DFT results

When Mn replacing Zn (Mn$_\text{Zn}$) in wurtzite zinc monoxide in P6$_3$mc (charge +2, spin 3/2, about Cs symmetry, nucleus: Zn with 4 O at 1.93 to 2.15 Å, 3.27 Å from the atom with the most spin) is calculated with DD-PBE0 on HSE06 geometries, the C$_Q$(⁶⁷Zn) is 31.5 MHz and the atomic spin population (Voronoi partitioning) is 0.002 electrons.